crystal & space group & system & theory & density of states within about 0.4 eV of the Fermi level [states/eV per atom] \\
\hline
Ir & C2/m & neutral Ir vacancy (site 1 of 2), 27-atom cell & r2SCAN+SOC & 1.034 \\